First-principles data

Compound & Space group & System & Method & Remark & Result \\
\hline
IrPTe(0 0 1) surface & P2$_{1}$/c, monoclinic & 12.1 Å thick film & HSE06 & doubtful: it includes the strain energy of another functional's geometry & surface energy σ 1.10 J/m^2 \\
InSnTe & R-3m & - & HSEsol & - & theoretical bandgap energy 0.18 eV \\
TlLi$_{2}$AsSeS$_{3}$ & Cm, monoclinic & - & PBEsol & - & theoretical density 4.364 g/cm³; mean nearest-neighbour (NN) spacing 2.396 Å; lattice parameter a 8.015 Å; unit cell dimension b 9.341 Å; c 6.164 Å; conventional-cell β 129.4 deg \\
Pt$_{3}$V$_{2}$S$_{3}$Se$_{7}$ & Cm, monoclinic & - & r²SCAN+D3(BJ) & - & mean atomic volume 20.4 Å^3/atom \\